Calculated properties

amorphous InGaZnO4 of low density (4.75 g/cm³), In atom (neighbours O at 2.06, 2.09, 2.09, 2.14 and 2.29 Å; nearest metal Ga at 2.94 Å; 2.35 Å from the defect) at an O vacancy (charge +2; the missing O was bonded to 3 In; nearest metals In at 2.3 Å, In at 2.5 Å, In at 2.7 Å, Ga at 3.2 Å and Ga at 3.6 Å) by r2SCAN ΔSCF (remark: not checked against measurements; a learned potential made the glass; without the cell's charged background, about 0.2 eV higher per unit of positive charge) -> In 3d BE shift vs. mean In BE of the defect-free film 0.53 eV